First-principles data

ωB97X-D3(BJ) run on gaseous Mo(PH3)⁻, sextet, anion of: (phosphine)molybdenum (remark: the ion is at best metastable) finished: ZPVE = 0.676 eV, smallest harmonic wavenumber = 188 cm⁻¹, ω_max (harmonic) = 2375 cm⁻¹
ωB97X-D3(BJ) run on gaseous Hf(NCO)⁺, singlet, cation of: (isocyanato)hafnium finished: ZPVE = 0.360 eV, smallest harmonic wavenumber = 95 cm⁻¹, ω_max (harmonic) = 2367 cm⁻¹
ωB97X-D3(BJ) run on gaseous FeF2(CO)⁺, sextet, cation of: carbonyldifluoroiron finished: ZPVE = 0.312 eV, smallest harmonic wavenumber = 49 cm⁻¹, ω_max (harmonic) = 2387 cm⁻¹
ωB97X-D3(BJ) run on gaseous Ru(OH)⁻, quintet, anion of: hydroxoruthenium (remark: a ground state's spin is unsure) finished: ZPVE = 0.301 eV
ωB97X-D3(BJ) run on gaseous Ge(SH)2⁻, doublet, anion of: bis(sulfanyl)germanium finished: ZPVE = 0.483 eV, smallest harmonic wavenumber = 130 cm⁻¹, ω_max (harmonic) = 2732 cm⁻¹
ωB97X-D3(BJ) run on gaseous CrH2, name: chromium dihydride finished: ZPVE = 0.249 eV
ωB97X-D3(BJ) run on gaseous HfF(NMe2)3⁺, doublet, cation of: tris(dimethylamido)fluorohafnium finished: ZPVE = 6.723 eV
ωB97X-D3(BJ) run on gaseous SeO2(OH)⁻, singlet, anion of: hydroxodioxoselenium finished: ZPVE = 0.529 eV, smallest harmonic wavenumber = 213 cm⁻¹, ω_max (harmonic) = 3803 cm⁻¹
ωB97X-D3(BJ) run on gaseous FeOF2, name: difluorooxoiron finished: ZPVE = 0.186 eV
ωB97X-D3(BJ) run on gaseous HfCl2(NH2)⁻, singlet, anion of: amidodichlorohafnium finished: ZPVE = 0.680 eV, smallest harmonic wavenumber = 57 cm⁻¹, ω_max (harmonic) = 3634 cm⁻¹
ωB97X-D3(BJ) run on gaseous GeH2Me2⁺, doublet, cation of: dimethylgermane finished: ZPVE = 2.340 eV
ωB97X-D3(BJ) run on gaseous GaBr3(SMe2)⁻, doublet, in loosely held pieces, anion of: tribromo(dimethyl sulfide)gallium finished: ZPVE = 2.160 eV
ωB97X-D3(BJ) run on gaseous GeCl(NMe2)2⁻, singlet, anion of: chlorobis(dimethylamido)germanium finished: ZPVE = 4.471 eV
ωB97X-D3(BJ) run on gaseous Ru(CO)3(NCMe)⁻, doublet, anion of: (acetonitrile)tricarbonylruthenium finished: ZPVE = 1.911 eV
ωB97X-D3(BJ) run on gaseous ClF3⁺, doublet, cation of: chlorine trifluoride finished: ZPVE = 0.211 eV
ωB97X-D3(BJ) run on gaseous SnMe3(GeH3)⁺, doublet, cation of: (germyl)trimethyltin finished: ZPVE = 3.569 eV